Calculated properties

isolated Pb adatom on W(100) by transition-state theory on r2SCAN+rVV10 (remark: this method missed its lab check on barriers; the program warned about an electronic state; the slab's magnetism may be an artefact) -> Γ_hop per path in the easiest direction at 25 °C 0.0069 s⁻¹, Γ_hop per path in the easiest direction at 100 °C 6.1 s⁻¹, Γ_hop per path in the easiest direction at 250 °C 14000 s⁻¹, Γ_hop per path in the easiest direction at 400 °C 1e+06 s⁻¹
4H-SiC (space group P63mc, #186), B replacing C, 4H stacking, defect charge 0, approximate C3v local symmetry by HSE06 at r2SCAN's lattice -> average B–Si bond length (4 bonds of the defect B, 96-site supercell, single k-point) 1.950 Å
protonolysis reaction RhCl3 + CH3CH(CH3)OH → Rh(CH3CH(CH3)O)Cl2 + HCl in the gas phase by ωB97X-D3(BJ) -> r(H–Cl) for the bond formed in the second product 1.28 Å, BO_Mayer(H–Cl) of the new bond in product 2 0.99
saddle point for the gas-phase RuCl4 + H2O2 → Ru(OOH)Cl3 + HCl protonolysis reaction, along the singlet reaction coordinate by ωB97X-D3(BJ) (remark: spin-contaminated) -> length of the forming H–Cl bond 1.51 Å, H–Cl Mayer bond order (forming bond) 0.57
wurtzite AlN (space group P63mc), W on Al's site, charge +1, spin 1, about C3v symmetry, nucleus: W with 5 N at 1.97 to 2.72 Å, part of the defect and with the most spin by r2SCAN on HSE06 geometries -> net unpaired spin inside the atomic Voronoi polyhedron 1.416 electrons
intermediate of the gas-phase ligand exchange Ni(CH2CHCH2)Cp + Ga(CH3)3 → Ni(CH3)Cp + Ga(CH2CHCH2)(CH3)2, spin multiplicity 1, containing both the breaking and the forming bonds by ωB97X-D3(BJ) -> Ni-C internuclear distance for the bond broken in going from reactants to products 1.99 Å, MBO of the Ni–C bond that breaks in the reaction 0.83, Ga-C internuclear distance for the bond broken in going from reactants to products 2.30 Å, MBO of the Ga–C bond that breaks in the reaction 0.37, Ni–C separation for the bond created by the reaction 2.00 Å, Mayer bond order of the Ni–C bond formed in the reaction 0.79
N vacancy with added 2 H near the interface of pseudomorphic Al0.25Ga0.75N on GaN(0001), 1.0 Å into the Al0.25Ga0.75N from interface 1, the Ga face, (0001), of GaN against Al0.25Ga0.75N by r2SCAN meta-GGA (remark: one site in one model; one charge is only metastable; the same calculation in HSE06 missed its lab check) -> trap energy ET − EV for the +2/+1 transition, with respect to the GaN valence band -0.89 eV, trap energy ET − EV for the +1/0 transition, with respect to the GaN valence band 2.77 eV, trap energy ET − EV for the +1/-1 transition, with respect to the GaN valence band 2.69 eV, trap energy ET − EV for the 0/-1 transition, with respect to the GaN valence band 2.61 eV
single arsenic vacancy near the interface of fully strained In0.5Ga0.5As on (001)-oriented InP, 9.6 Å into In0.5Ga0.5As from interface 2, local environment 2 Ga + 2 In by HSE06 hybrid DFT (remark: one site in one model; a metastable level; this method missed its lab check) -> trap energy ET − EV for the +3/+2 transition, with respect to the In0.5Ga0.5As valence band 0.02 eV, thermodynamic transition level (+3/+2), energy below the conduction band edge of In0.5Ga0.5As 0.49 eV, trap energy ET − EV for the +3/+2 transition, with respect to the InP valence band 0.49 eV, thermodynamic transition level (+3/+2), energy below the conduction band edge of InP 0.83 eV
a-In–Ga–Zn–O with cation ratio In:Ga:Zn = 3:1:1, O atom (bonded to 2 In and 1 Ga; 3.87 Å from the defect) at an O vacancy holding one H (charge -1; as H on metal; the missing O was bonded to 4 In; nearest metals In at 2.2 Å, In at 2.3 Å, In at 2.5 Å, In at 2.6 Å and Ga at 3.5 Å) by HSE06 on r2SCAN geometries (remark: such values missed their lab check; a learned potential made the glass; it may ionize in a larger cell; metals trap two of the electrons, and in HSE06 such forms are almost never as stable as charge +1) -> ¹⁷O quadrupole coupling constant (C_Q) -3.52 MHz
Cu (space group Fm-3m, #225), (100) cleavage through a layer of substitutional Cd on Cu sites, Γ_Cd = 3.92 nm⁻² (1 per 4 primitive 2D cells), cell charge q = 0, cleaved between atomic planes spaced by 1.79 Å by r2SCAN meta-GGA (remark: not checked against measurements) -> relaxed cleavage energy (sum over both faces) 2.81 J/m2
cleavage of Si3H8* into SiH3SiHSiH3* + H* on a NbSi2(10-12) slab terminated by Si and pre-covered by 7.8 CH3O per nm², in-plane cell area 1.53 nm² by harmonic transition-state theory on RPBE//rev-vdW-DF2 (remark: the surface itself rearranges; the barrier may be too low, as DFT didn't follow the whole path) -> log10 of the reactive sticking coefficient at 300 °C, neglecting site blocking by the layer -28.3
GaN(10-10) with all Ga on-top sites singly occupied by NH2 and all N on-top sites by H, band of the symmetric N-H stretch of weakly hydrogen-bonded NH2 bonded to Ga (4 modes per cell) at the reacting site before the step N-H* + HfCl4 → N-HfCl3* + HCl, in-plane cell area of 1.0 nm² by r2SCAN+rVV10 -> ω_harm (lowest mode of the band) 3392 cm^-1, ν̃_harm of the band's highest-wavenumber component 3405 cm^-1
an extra B atom in amorphous Ti37Al27C36, mean over cells, without zero-point energy by PBEsol on rescaled r2SCAN geometries (remark: not checked against measurements; for H in metallic glasses such barriers are mostly above the measured ones; a learned potential made the glass) -> activation energy for B permeation per atom, with respect to α-rhombohedral B 1.50 eV
GaAs, Rh interstitial defect, net magnetization 2 μB (q = +1), 1 μB (q = 0) by HISS + one-dimensional multiphonon theory with HSE06 coupling (remark: from an extrapolated curve; other routes probably dominate; such values missed their lab check badly, and real capture can be far faster) -> σp(T = 300 K) for direct multiphonon capture of a hole at a defect of charge 0 1.1e-22 cm²
β-Si3N4(0001) with 6.0 NH2/nm² and 6.0 NH/nm², loss peak (mostly the Mo-N stretch of N bonded to Mo and Si) in the infrared difference spectrum (after less before, reacting groups only, field normal to the surface, 20 cm-1 line width) of the step N-MoCl4* + NH3 → N-MoCl3(NH2)* + HCl (earlier: MoCl5 binds at N-H and loses Cl as HCl; one surface proton had also moved), in-plane cell area of 1.5 nm² by r2SCAN+rVV10 (remark: not checked against measurements; the product may have lower forms) -> infrared (IR) absorption intensity lost per simulation cell, as for one line of the same height 140 km/mol
amorphous Ga-Zn oxide (Ga:Zn = 1:1), O atom (bonded to 2 Ga and 1 Zn; 3.62 Å from the defect) at an O vacancy (charge 0; the missing O was bonded to 4 Zn; nearest metals Zn at 1.8 Å, Zn at 1.8 Å, Zn at 1.9 Å, Zn at 3.0 Å and Ga at 3.3 Å) by LAK on r2SCAN geometries (remark: such values missed their lab check; a learned potential made the glass) -> ¹⁷O quadrupole coupling constant (C_Q) 5.40 MHz
aqueous reaction Si(OH)2(OSiH3)(C(CH3)3) + H3PO4 → Si(OH)2(C(CH3)3)(OP(O)(OH)2) + SiH3(OH), 1 M undissociated species in pure water, implicit solvent only by ωB97M-V/SMD//B3LYP-D4 (remark: checked against only a few measurements) -> ΔrG(25 °C) 7.8 kJ/mol, electronic energy difference ΔEel (products minus reactants) 1.2 kJ/mol
non-crystalline In-Zn oxide of metal composition In:Zn = 1:5, O atom (bonded to 2 In and 2 Zn; 3.68 Å from the defect) at an O vacancy holding one H (charge -1; as H on metal; the missing O was bonded to 1 In and 3 Zn; nearest metals Zn at 1.9 Å, Zn at 2.0 Å, Zn at 2.1 Å, In at 2.6 Å and Zn at 3.1 Å) by r2SCAN meta-GGA (remark: not checked against measurements; a learned potential made the glass; metals trap two of the electrons, and in HSE06 such forms are almost never as stable as charge +1; without the cell's charged background, about 0.2 eV higher per unit of positive charge; with the core hole its sign may differ) -> initial-state contribution to the O 1s binding energy shift from the average over O atoms in the defect-free film 0.26 eV, O 1s binding energy shift without final-state effects, relative to the same atom in the absence of the defect 0.11 eV
aqueous-phase hydrolysis of the Ti-O linkage by H3O⁺ in the Ti(OH)3-OTi(OH)3 cluster representing TiO2, hydrolysis in 1 M etchant with 2 extra explicit solvent waters by r2SCAN-D4/SMD//B3LYP-D4 (remark: this method missed its lab check; includes the metal's uptake of water; the metal may hold too few waters; forms with a further bridge, which can be much lower, were left out) -> G_rel of the reactant complex (RC) at 25 °C, with the infinitely separated reactants set to zero -23.3 kJ/mol, Gibbs free energy of activation for Ti–O bond cleavage at 25 °C relative to the separated reactants 12.1 kJ/mol, ΔGPC relative to isolated reactants (T = 25 °C) 9.6 kJ/mol
SiH2Cl2* → SiHCl2* + H* on Co/Si-terminated CoSi(100) with 0.6 iPr-dad per nm², 1.56 nm² cell, iPr-dad: 1,4-diisopropyl-1,4-diazabutadiene by rev-vdW-DF2 (remark: this method missed its lab check on clean surfaces' barriers; the clean surface's value is doubtful; the clean surface's cell may differ in width) -> ΔETS relative to the clean surface (gas-phase reference for both) -0.27 eV
non-crystalline In-Zn oxide of metal composition In:Zn = 2:1, In atom (bonded to 6 O; 3.94 Å from the defect) at an O vacancy holding one H (charge -1; as H on metal; the missing O was bonded to 3 In and 1 Zn; nearest metals In at 1.8 Å, In at 2.3 Å, Zn at 2.7 Å, In at 3.7 Å and In at 3.8 Å) by HSE06 on r2SCAN geometries (remark: such values missed their lab check, which had only other elements; a learned potential made the glass; it may ionize in a larger cell; metals trap two of the electrons, and in HSE06 such forms are almost never as stable as charge +1) -> nuclear quadrupole interaction constant C_Q(¹¹⁵In) 145 MHz
Zn monomer on bare NiAl(110) by transition-state theory on r2SCAN+rVV10 (remark: this method missed its lab check on barriers; a lower route may have been missed) -> Γ_hop per path in the easiest direction at 25 °C 1.2e+06 s⁻¹, Γ_hop per path in the easiest direction at 100 °C 2.7e+07 s⁻¹, Γ_hop per path in the easiest direction at 250 °C 9e+08 s⁻¹, Γ_hop per path in the easiest direction at 400 °C 6.3e+09 s⁻¹
gaseous Mn2(CO)10, name: dimanganese decacarbonyl by G0W0@ωB97X-D3(BJ)//ωB97X-D3(BJ) (remark: not checked against measurements) -> electron binding energy of occupied level 7, numbered downward from the highest with degenerate levels taken together 14.8 eV, electron binding energy of occupied level 8, numbered downward from the highest with degenerate levels taken together 15.0 eV, electron binding energy of occupied level 9, numbered downward from the highest with degenerate levels taken together 15.7 eV, electron binding energy of occupied level 10, numbered downward from the highest with degenerate levels taken together 16.0 eV, electron binding energy of occupied level 11, numbered downward from the highest with degenerate levels taken together 16.4 eV, electron binding energy of occupied level 12, numbered downward from the highest with degenerate levels taken together 16.7 eV
a Ga vacancy near the interface of SiO2 on the polar faces of Al0.25Ga0.75N, 5.8 Å into the Al0.25Ga0.75N from interface 1, the metal face, (0001), of Al0.25Ga0.75N against SiO2, at a site bonded to 4 N, Fermi level at the VBM of Al0.25Ga0.75N, against α-Ga by r2SCAN meta-GGA (remark: one site in one model; the defect moves or rebonds away from this site; not converged with the cell's size; an unsure charge correction; not checked against measurements) -> ΔEf, charge state +4 6.56 eV
α-quartz SiO2, Cd replacing Si, -1 charge state, S = 1/2, symmetry close to C1 by r2SCAN on HSE06 geometries -> combined contribution of all cadmium atoms to the net spin magnetisation 0.00 electrons, combined contribution of all oxygen atoms to the net spin magnetisation 1.01 electrons, combined contribution of all silicon atoms to the net spin magnetisation -0.01 electrons
HfSiO4 (space group I41/amd, #141), pair made of N replacing O and N replacing O, charge -1, spin 1/2, about C1 symmetry, nucleus: O with 1 Si at 1.62 Å and 2 Hf at 2.18 to 2.23 Å, 2.85 Å from the atom with the most spin by DD-PBE0 on HSE06 geometries (remark: this charge is never the stable one; the sign means little, as η is near 1) -> quadrupolar coupling constant χ of oxygen-17 2.69 MHz
a free-standing (101) film of 6 cation layers cut from anatase (I41/amd) TiO2, 2×1 cell, bare, doped with 1 Hf for Ti per 39 Å² cell, dopants in the second cation layer by r2SCAN+rVV10 (remark: this method missed its lab check) -> segregation energy from the film's middle (negative if favorable) -0.043 eV per Hf
a-HfO2 on a-In3GaZn2O8, O atom (bonded to 1 H at 1.01 Å, 2 Hf at 2.27 to 2.33 Å and 1 In at 2.36 Å; bonded to the added H; 0.5 Å into the amorphous HfO2 from the interface) at an O vacancy with added 2 H (charge +4; at the interface) in a stack by r2SCAN ΔSCF on HSE06 geometries (remark: atoms' shifts narrowly missed their lab check; one small model of the interface; includes a wider rearrangement of the stack; the passivant doesn't stay bonded at the defect) -> O 1s core-level shift with respect to the mean binding energy in the interior of a-HfO2 without the defect 1.83 eV
non-crystalline Ga-Zn oxide of metal composition Ga:Zn = 1:2, Zn atom (neighbours O at 1.82, 1.84 and 1.97 Å; nearest metal Zn at 2.75 Å; 2.13 Å from the defect) at an O vacancy (charge +2; the missing O was bonded to 2 Ga and 2 Zn; nearest metals Zn at 2.1 Å, Ga at 2.5 Å, Ga at 2.6 Å, Ga at 2.6 Å and Zn at 2.7 Å) by HSE06 ΔSCF on r2SCAN geometries (remark: not checked against measurements; a learned potential made the glass; without the cell's charged background, about 0.2 eV higher per unit of positive charge) -> Zn 2p BE shift vs. mean Zn BE of the defect-free film 0.12 eV
rutile MgF2 (space group P42/mnm), Ca on Mg's site, with the pure elements as reservoirs by rev-vdW-DF2 with HSE06 band edges (remark: not checked against measurements) -> defect formation enthalpy with the Fermi energy at midgap -0.33 eV, stable charge state q at midgap EF 0.00 e
a-In–Ga–Zn–O with cation ratio In:Ga:Zn = 1:1:2, Zn atom (bonded to 4 O; 3.39 Å from the defect) at an O vacancy (charge +2; the missing O was bonded to 1 Ga and 3 Zn; nearest metals Zn at 2.1 Å, Zn at 2.3 Å, Ga at 2.9 Å, Zn at 2.9 Å and Zn at 3.4 Å) by HSE06 on r2SCAN geometries (remark: such values missed their lab check; a learned potential made the glass) -> C_Q (e²qQ/h) of ⁶⁷Zn -11.2 MHz
elementary step AlH(CH3)2* → AlH(CH3)* + CH3* on RuAl(110) with mixed Al/Ru termination by rev-vdW-DF2 (remark: this method puts whole depositions too far uphill) -> reaction energy with each species adsorbed separately -0.41 eV